r2SCAN+rVV10 run on COS adsorbed on bare Rh(111), coverage 1.01 per nm², intact (remark: at best metastable, as a reacted form is lower in r2SCAN+rVV10) finished: closest bonding distance of adsorbate S to surface Rh = 2.31 angstrom, largest-magnitude change in S-C bond length on adsorption (signed) = 0.037 angstrom, largest-magnitude change in C-O bond length on adsorption (signed) = -0.004 angstrom